amorphous SiOCN with 11 at.% H (Si40O40N18C10H14 model), reaction Si-O + CH3OH → Si-OCH3 + H-O of one molecule with one Si-O bond, breaking one 1.63 Å bond, chosen for its low saddle-point energy, between an attacked Si with 4 O ligands and a leaving O linking 2 Si at an angle of 156° by PBE0-D3(BJ) on r2SCAN+rVV10 geometries (remark: not checked against measurements; the glass is a bond-switching model) => pre-reaction complex (PRC) formation energy from the free gas molecule and the empty glass host -0.80 eV
SiN:H (Si-rich, amorphous, H content 13 at.%, model Si52N56H16), reaction Si-Si + NH3 → Si-NH2 + H-Si of one molecule with one Si-Si bond, Si–Si bond of 2.37 Å selected to give a low product energy, with 3 N and 1 Si around the attacked Si and 3 N plus 1 Si on the leaving Si, at angles of 98°, 98° and 117° to the bond by r2SCAN+rVV10 (remark: not checked against measurements; the glass is a bond-switching model; other bonds change too) => pre-reaction complex (PRC) formation energy from the free gas molecule and the empty glass host 1.21 eV